Within r2SCAN+rVV10, CsLi2AcSb2 [#164] is found to have a Sb 5s-band center vs. VBM (occupied states) of -8.04 eV, an electron occupation of the 5p subshell per antimony atom of 4.3 and a Sb 5p-band center vs. VBM (occupied states) of -1.23 eV. Within r2SCAN+rVV10, NaZnSbS3 [#11] is found to have a S 3p-band center vs. VBM (occupied states) of -2.33 eV. Within r2SCAN meta-GGA, Rb2Pd4U6S17 [#128] is found to have a U 5f-band center vs. VBM (occupied states) of -0.98 eV, an electron occupation of the 3p subshell per sulfur atom of 4.4 and a S 3p-band center vs. VBM (occupied states) of -3.15 eV. In4CrCl6 [#128] was studied in r2SCAN+U+rVV10, where its Cl 3p-band center vs. VBM (occupied states) equals -3.79 eV. Within r2SCAN+rVV10, SrCuAlTe3 [#11] is found to have a Te 5p-band center vs. VBM (occupied states) of -3.05 eV. NaBiTe2 [#166] was studied in r2SCAN+rVV10, where its Te 5p-band center vs. VBM (occupied states) equals -1.60 eV. Within r2SCAN+rVV10, SnTe [#62] is found to have a Te 5p-band center vs. VBM (occupied states) of -2.71 eV. Within r2SCAN+rVV10, La3AuGeSe7 [#173] is found to have a Ge 4s-band center vs. VBM (occupied states) of -9.53 eV, an electron occupation of the 4p subshell per germanium atom of 2.3, an electron occupation of the 4p subshell per selenium atom of 4.6 and a Se 4p-band center vs. VBM (occupied states) of -2.28 eV. CuNpCl6 [#12] was studied in r2SCAN+U+rVV10, where its Cl 3p-band center vs. VBM (occupied states) equals -2.31 eV. Within r2SCAN+rVV10, orthorhombic CsPbCl3 [Pnma] is found to have a Cl 3p-band center vs. VBM (occupied states) of -2.58 eV. Rb4CaU3S12 [#229] was studied in r2SCAN+rVV10, where its S 3p-band center vs. VBM (occupied states) equals -2.07 eV. Within r2SCAN+rVV10, NaAg2AcCl6 [R3] is found to have a Cl 3p-band center vs. VBM (occupied states) of -2.85 eV.